slab of Si(110) whose top-layer atoms are each capped with one H, etch step (*Si)(*SiH)2SiF + HF(g) + HF(g) → (*Si)(*SiH)SiF2 + *SiH2 + HF(g) (HF breaking the Si-Si chain bond, with a second HF as the proton's relay), periodic slab with a lateral area of 1.25 nm²
functional: HSE06-D3(BJ)//r2SCAN+rVV10
remark: its k-points omit Γ, so the gap may be too wide
calculated HOMO–LUMO gap of the thin slab before the step, including surface states: 2.51 eV
highest occupied orbital energy of the initial slab on the absolute vacuum scale: -5.69 eV
vacuum-referenced lowest unoccupied eigenvalue of the slab prior to the step: -3.18 eV
calculated thin-slab energy gap at the reaction saddle point, taking surface states into account: 2.26 eV
calculated electronic band gap of the thin slab model at the end of the step, including surface states, with any evolved gas removed: 2.49 eV
vacuum-aligned highest occupied level of the product slab, free of gaseous products: -5.75 eV

Al(C₂H₅)I(ads) → Al(C₂H₅)(ads) + I(ads) on Al-terminated Al₃Ta(110)
functional: harmonic transition-state theory on optB88-vdW//rev-vdW-DF2
remark: the same calculation in rev-vdW-DF2 missed its lab check on barriers; the saddle has no imaginary mode on a rigid slab
log10 of the forward rate constant in s⁻¹ at 200 °C: 9.3
log10 of the forward rate constant in s⁻¹ at 300 °C: 9.9
log10 of the forward rate constant in s⁻¹ at 400 °C: 10.3
log10 of the reverse rate constant in s⁻¹ at 300 °C, per site at unit coverages: 12.5

an extra Li atom in amorphous SiOₓ with x = 1.5, charge +1, mean over cells' lowest sites
functional: r2SCAN
remark: this method missed its lab check; the glass is a bond-switching model
NN distance around Li: 1.94 angstrom

a shorted capacitor of polar (Pca21) Hf0.5Zr0.5O2 (111) between Cr(111) electrodes, 6 cation planes thick, ordered alloy, bcc Cr strained to fit the film, abrupt single-domain model, polarization counted from cubic fluorite
functional: PBEsol on r2SCAN+rVV10 geometries
remark: the same calculation in r2SCAN+rVV10 missed its lab check; the electrode is strained by up to 6.0%; sensitive to spin; includes any change in the interface's bonding
electron barrier change ΔΦ_n upon polarization switching (away from the electrode minus toward it): -0.36 eV

the gas-phase dissociation ZnHPh → ZnPh + H
functional: PBE0-D3(BJ)//ωB97X-D3(BJ)
remark: not checked against measurements
0 K bond dissociation energy: 3.22 eV

gas-phase dissociative ionization e⁻ + Ta(vinyl)F4 → TaF4 + C2H3⁺ + 2 e⁻
functional: ωB97M-V//ωB97X-D3(BJ)
remark: not checked against measurements
thermochemical threshold E_th(0 K): 11.83 eV

wurtzite-type GaN with scandium substituted on 33.3% of the cation sites, (0001) growth plane, -2% biaxial strain, disorder represented by a single quasi-random Ga₃₂Sc₁₆N₄₈ supercell
functional: r2SCAN+rVV10
mean Ga charge state from Bader partitioning, positive for electron loss: 1.65 e
mean Sc charge state from Bader partitioning, positive for electron loss: 1.88 e
mean N charge state from Bader partitioning, positive for electron loss: -1.73 e

dissociative electron capture by gaseous FeI₂ to give FeI⁻ and atomic iodine
functional: ωB97M-V//ωB97X-D3(BJ)
remark: not checked against measurements
thermochemical threshold E_th(0 K): 1.51 eV